{"compound": "3R-MoS₂", "system": "Bi substituting for Mo (Bi_Mo)", "method": "r2SCAN+rVV10", "minimum Bi–S interatomic distance in charge state 0 [Å]": 2.62, "off-center displacement of Bi (charge state 0) [Å]": 0.04, "minimum Bi–S interatomic distance in charge state -1 [Å]": 2.62, "off-center displacement of Bi (charge state -1) [Å]": 0.02, "minimum Bi–S interatomic distance in charge state -2 [Å]": 2.64, "off-center displacement of Bi (charge state -2) [Å]": 0.02}